{"formula": "tetragonal Ca₂Mg₃Y", "sg": "#123", "case": "(110)-oriented surface, 5.4 Å thick film", "xc": "PET-OMat-S (machine-learned potential)", "surface energy σ [J m-2]": 0.61}
{"formula": "cubic Ni₃Sb", "sg": "#221", "case": "(111)-oriented surface, 6.4 Å thick film", "xc": "r2SCAN meta-GGA", "WF [eV]": 4.61}
{"formula": "monoclinic MnAuO₃", "sg": "#11", "case": "(100)-oriented surface, 13.3 Å thick film", "xc": "LDA+U", "remark": "not the ground state", "magnetic moment per atom [μB per atom]": 0.68}
{"formula": "tetragonal yttrium dicarbide", "sg": "#139", "xc": "DFT (PBEsol)", "electronic DOS in a window of about ±0.4 eV centered on the Fermi energy [states/eV per atom]": 0.254}
{"formula": "AgIn", "sg": "P21/m", "case": "(100) surface, 9.7 Å film", "xc": "DFT-LDA", "remark": "doubtful: it includes the strain energy of another functional's geometry", "surface energy σ [J m-2]": 0.78}
{"formula": "tetragonal KRh₂P₂", "sg": "#139", "xc": "WC", "electronic DOS in a window of about ±0.2 eV centered on the Fermi energy [states/eV per atom]": 0.311}
{"formula": "cubic FrTlCl₃", "sg": "#225", "case": "(110)-oriented surface, 11.7 Å thick film", "xc": "HSE06 hybrid DFT", "surface energy σ [J m-2]": 0.12}
{"formula": "tetragonal MgTi₂Mo", "sg": "#123", "xc": "optPBE-vdW", "electronic DOS in a window of about ±0.2 eV centered on the Fermi energy [states/eV per atom]": 1.100, "average Fermi velocity [10⁵ m/s]": 2.509, "Voigt–Reuss–Hill shear modulus [GPa]": 29.84, "E_VRH [GPa]": 80.77, "second-order elastic constant C11 [GPa]": 188.4, "second-order elastic constant C12 [GPa]": 83.15}
{"formula": "Pt3Al", "sg": "I4/mcm", "case": "Fe substituting for Al, 1 in 8", "xc": "N12", "electronic DOS in a window of about ±0.4 eV centered on the Fermi energy [states/eV per atom]": 0.614, "spin polarization near the Fermi level [%]": -4.79, "maximum atom-resolved spin moment [μ_B]": 3.192}
{"formula": "tetragonal Ta₂VMo₃", "sg": "#123", "xc": "r2SCAN+SOC", "remark": "doubtful: it includes the strain energy of another functional's geometry", "formation energy per atom [eV per atom]": -0.15}
{"formula": "AuCu4Mg2Zn2", "sg": "Imm2", "xc": "HSE06 hybrid DFT", "mean atomic volume [Å3/atom]": 14.6}
{"formula": "Sn₄GeS₅Se₅", "case": "neutral missing sulfur atom (site 1 of 5) in a sheet, 30 atoms/cell", "xc": "r2SCAN meta-GGA", "remark": "doubtful: the moment doesn't fit the electron count, so bands are partly filled on this k-mesh", "total spin magnetic moment of the cell [μ_B]": 0.667, "maximum atom-resolved spin moment [μ_B]": 0.113}
{"formula": "high-pressure delta-vanadium pentoxide", "case": "iridium incorporated on the vanadium sublattice, substitution level 1/8", "xc": "HSE06 hybrid DFT", "cell parameter a [Å]": 12.07, "b-axis lattice constant [Å]": 4.655, "unit cell dimension c [Å]": 5.302, "mean dopant-site bond length (CN = 3) [Å]": 1.901, "lattice volume change on a per-atom basis [%]": 1.813}
{"formula": "monoclinic Ge₂Bi₂Se₅", "sg": "#8", "case": "(010)-oriented surface, 8.6 Å thick film", "xc": "PET-OMAD-S (machine-learned potential)", "surface energy σ [J m-2]": 0.26}
{"formula": "Cd3Zn3TeS3Se2", "sg": "Cm", "xc": "Stillinger-Weber (force field)", "bulk modulus B [GPa]": 68}
{"formula": "orthorhombic Si₈C₇Ge", "sg": "#38", "case": "neutral missing carbon atom (site 4 of 4), 32-atom cell, μ_i = μ_i(pure element)", "xc": "DFT (PBEsol)", "E_form [eV]": 2.12}
{"formula": "triclinic NaBH₃", "sg": "#2", "case": "neutral native boron interstitial, 60 atoms/cell", "xc": "DFT (PBEsol)", "total spin magnetic moment of the cell [μ_B]": 1, "maximum atom-resolved spin moment [μ_B]": 0.070}
{"formula": "tetragonal Ta₈Sn", "sg": "#139", "xc": "r2SCAN meta-GGA", "mean atomic volume [Å3/atom]": 18.4}
{"formula": "Y2VAsO8", "sg": "I-4m2", "case": "(100) surface, 7.1 Å film", "xc": "HSE06 hybrid DFT", "CBM depth below vacuum [eV]": 3.38}
{"formula": "cubic Sc₂Ni₆B", "sg": "#225", "case": "(111)-oriented surface, 8.6 Å thick film", "xc": "DFT-LDA", "theoretical energy band gap [eV]": 0.00}
{"formula": "triclinic Pd₂Co₃NiSn₈", "sg": "#1", "xc": "r2SCAN meta-GGA", "formation energy per atom [eV per atom]": -0.13}
{"formula": "AgZn4In", "sg": "F-43m", "case": "Ga substituting for Zn, 1 in 16", "xc": "DFT (PBEsol)", "remark": "doubtful", "electronic DOS in a window of about ±0.4 eV centered on the Fermi energy [states/eV per atom]": 0.295}
{"formula": "rhombohedral LiSc₂NbO₆", "sg": "#146", "case": "cobalt incorporated on the lithium sublattice, substitution level 1/4", "xc": "DD-PBE0", "remark": "doubtful", "theoretical largest energy gap near the Fermi level [eV]": 2.368}
{"formula": "tetragonal Sr₂Pd₃CuZn₄", "sg": "#115", "case": "gold incorporated on the zinc sublattice (site 3 of 3), 12.5% Au substitution", "xc": "r2SCAN meta-GGA", "electronic DOS in a window of about ±0.4 eV centered on the Fermi energy [states/eV per atom]": 0.365}
{"formula": "HfVF6", "sg": "Fm-3m", "case": "Cl substituting for F, 16.7% Cl", "xc": "QSGW", "theoretical largest energy gap near the Fermi level [eV]": 7.057, "theoretical E_gap (HOMO-LUMO) [eV]": 7.057}
{"formula": "cubic TiV₂Mo", "sg": "#216", "case": "(110)-oriented surface, 4.3 Å thick film", "xc": "HSE06 hybrid DFT", "electronic DOS in a window of about ±0.2 eV centered on the Fermi energy [states/eV per atom]": 1.109}
{"formula": "tetragonal CsCuF₃", "sg": "#140", "case": "(100)-oriented surface, 12.9 Å thick film", "xc": "BEEF-vdW", "remark": "doubtful: it includes the strain energy of another functional's geometry", "surface energy σ [J m-2]": 0.29}
{"formula": "ZrPd₂In", "case": "thin (110)-oriented layer, approximately 9 Å thick, with Mg on the outermost In sites", "xc": "DFT (PBEsol)", "average nearest-neighbour interatomic distance [Å]": 2.708, "separation of the outermost nuclei along the surface normal [Å]": 7.280, "first-neighbor distance from a substitutional site to the film's host atoms [Å]": 2.789}
{"formula": "rhombohedral SnZrO₃", "sg": "#148", "xc": "rVV10", "second-order elastic constant C13 [GPa]": 17.56, "second-order elastic constant C33 [GPa]": 25.75, "second-order elastic constant C44 [GPa]": 10.19, "Poisson's ratio from the Hill-averaged bulk and shear moduli": 0.263}
{"formula": "monoclinic Ta₂Nb₂Ru₅Co", "sg": "#8", "xc": "r2SCAN meta-GGA", "density [g/cm3]": 12.29, "average nearest-neighbour interatomic distance [Å]": 2.604, "cell parameter a [Å]": 14.22, "b-axis lattice constant [Å]": 4.202, "unit cell dimension c [Å]": 5.360, "β (conventional cell) [deg]": 110.2}
{"formula": "trigonal LaPtSbO₆", "sg": "#149", "case": "neutral missing antimony atom, 54-atom cell, μ_i = μ_i(pure element)", "xc": "r2SCAN+D3(BJ)", "E_form [eV]": 11.03}
{"formula": "monoclinic In₂Ga₄Te₅Se", "sg": "#8", "xc": "r2SCAN+D3(BJ)", "mean atomic volume [Å3/atom]": 31.4}